Computed values

With DFT (PBE), we obtain for MgZnO₂ [R3̄m] (+1% biaxial strain parallel to (0001)) (remark: without LO-TO splitting) a highest zone-center phonon of 513 cm⁻¹.
Calculations on CaMgZnN₂ [P2/c] with MACE-MPA-0 (machine-learned potential) (remark: without LO-TO splitting) yield a highest zone-center phonon of 519 cm⁻¹.